Computed values

At the HISS level, F on N's site with added H near the interface of SiO2 on the polar faces of GaN (3.2 Å into the GaN from its (0001) gallium-face interface with SiO2 (interface 1)) (remark: one site in one model; an unsure charge correction; its depth differs with its charge; the same calculation in HSE06 missed its lab check) shows a +3/+1 trap level above the GaN valence band edge of 1.99 eV.